DFT results

r2SCAN predicts that hexagonal Zr₂AlN (P6₃/mmc) has a density of 5.66 g/cm³, an energy above competing phases of 51 meV/atom, a cohesive energy of 6.14 eV/atom and a states at Fermi level of 0.37 per eV per atom. r2SCAN+rVV10 gives orthorhombic Y₂Si₃ (Immm) a density of 4.05 g/cm³, a cohesive energy of 5.22 eV/atom and a states at Fermi level of 0.401 per eV per atom. HSE06 gives orthorhombic Ca₃Mg₂₁Ti₄O₃₂ (Cmmm) a density of 3.52 g/cm³ and an energy above competing phases of 83 meV/atom. r2SCAN+rVV10 predicts that monoclinic Th₂CdZnAs₂N₂ (P2/m) has a density of 8.58 g/cm³, an energy above competing phases of 25 meV/atom and a cohesive energy of 5.21 eV/atom. r2SCAN predicts that trigonal B₁₃C₃N₁₂ (P3̄m1) has a density of 2.16 g/cm³, an energy above competing phases of 38 meV/atom and a cohesive energy of 6.87 eV/atom. r2SCAN predicts that monoclinic RbCa₃FeTa₃O₁₃ (P2₁) has a density of 6.06 g/cm³, an energy above competing phases of 14 meV/atom and a cohesive energy of 6.41 eV/atom. r2SCANh predicts that triclinic Ag₁₅CuTa₁₅NbO₄₈ (P1) has a density of 9.08 g/cm³. r2SCAN predicts that pyrochlore Er₂Pt₂O₇ has a density of 10.72 g/cm³ and an energy above competing phases of -143 meV/atom. r2SCAN+rVV10 predicts that orthorhombic Ca₃Al₂As₄ (Pnnm) has a density of 3.68 g/cm³, an energy above competing phases of -28 meV/atom and a cohesive energy of 4.08 eV/atom. Experimentally, Ca3Al2As4 (C2/c) has a density of 3.71 g/cm³ (X-ray density, X-ray diffraction). r2SCAN predicts that orthorhombic La₂Os (Pnma) (nonmagnetic calculation) has a density of 8.43 g/cm³, a cohesive energy of 5.41 eV/atom and a states at Fermi level of 0.818 per eV per atom. PBEsol predicts that YPd2Ga (P63/mmc) has a density of 8.49 g/cm³ and a states at Fermi level of 0.54 per eV per atom. PBEsol predicts that orthorhombic KNbTeO₆ (Ima2) has a density of 4.30 g/cm³ and an energy above competing phases of -46 meV/atom. r2SCAN gives Li2CdGeO4 (I-42m) a density of 4.79 g/cm³, an energy above competing phases of 12 meV/atom and a cohesive energy of 4.36 eV/atom. r2SCAN+rVV10 gives rhombohedral yttrium iodide (R3̄) a density of 4.62 g/cm³, an energy above competing phases of -213 meV/atom and a cohesive energy of 3.80 eV/atom. Measurements on it find a density of 4.62 g/cm³ (trigonal) and a cohesive energy of 3.46 eV per atom (heats of formation). r2SCAN+rVV10 predicts that double perovskite La₂MgSnO₆ has a density of 6.68 g/cm³, an energy above competing phases of -22 meV/atom and a cohesive energy of 6.23 eV/atom. r2SCAN+rVV10 gives rhombohedral RbPb₁₂MoS₁₄ (R3̄) a density of 7.07 g/cm³, an energy above competing phases of 49 meV/atom and a cohesive energy of 3.78 eV/atom. PBEsol gives rhombohedral CoRh₄Pd₂ (R3̄m) a density of 12.07 g/cm³, an energy above competing phases of 55 meV/atom and a states at Fermi level of 1.52 per eV per atom. r2SCAN gives orthorhombic NbPd₂ (Immm) a density of 10.85 g/cm³, an energy above competing phases of -35 meV/atom, a cohesive energy of 5.30 eV/atom and a states at Fermi level of 0.58 per eV per atom. r2SCAN gives hexagonal ZrVZn₄ (P6₃mc) a density of 7.32 g/cm³, an energy above competing phases of -22 meV/atom, a cohesive energy of 2.98 eV/atom and a states at Fermi level of 0.34 per eV per atom. r2SCAN predicts that layered perovskite K₂La₂Ti₃O₁₀ has a density of 4.89 g/cm³, an energy above competing phases of -5 meV/atom and a cohesive energy of 6.38 eV/atom. r2SCAN gives YThSi2 (Cmcm) a density of 6.82 g/cm³, an energy above competing phases of -7 meV/atom, a cohesive energy of 5.67 eV/atom and a states at Fermi level of 0.61 per eV per atom. r2SCAN predicts that hexagonal ordered Sc₀.₅Al₀.₅N (P6₃mc) has a density of 3.67 g/cm³, an energy above competing phases of 214 meV/atom and a cohesive energy of 5.99 eV/atom. r2SCAN predicts that tetragonal Sc₇Pd₄₀BeSn₈ (I4/mmm) has a density of 9.66 g/cm³, an energy above competing phases of 42 meV/atom, a cohesive energy of 4.62 eV/atom and a states at Fermi level of 0.23 per eV per atom. r2SCAN predicts that rhombohedral RbZn₂VMoO₈ (R3) has a density of 4.23 g/cm³, an energy above competing phases of 15 meV/atom and a cohesive energy of 4.97 eV/atom.